First-principles data

r²SCAN run on LiNiMnO4 (Imma, No. 74), (001) face (remark: may be polar) finished: surface energy = 1.28 J/m2
r2SCAN+rVV10 run on CuCdAlTe3 (Cm, No. 8), (100) face (remark: may be polar) finished: surface energy = 0.50 J/m2
r²SCAN run on CaGa2Sb2 (R-3m), (10-14) surface finished: surface energy = 0.42 J/m2
PBEsol run on CaCuIn2 (Cmcm, No. 63), (170) face finished: surface energy = 0.83 J/m2
r²SCAN run on CuCdGaTe3 (Cm, No. 8), (010) face finished: surface energy = 0.30 J/m2
r2SCAN+rVV10 run on ordered Bi2Se0.5S2.5 (R-3m, No. 166), (01-18) face (remark: perhaps lowered by a distortion) finished: surface energy = 0.42 J/m2
r²SCAN run on Cu2GaBSe4 (I-4, No. 82), (102) face finished: surface energy = 0.42 J/m2
r²SCAN run on CsCl-type LuRh, (211) face finished: surface energy = 1.75 J/m2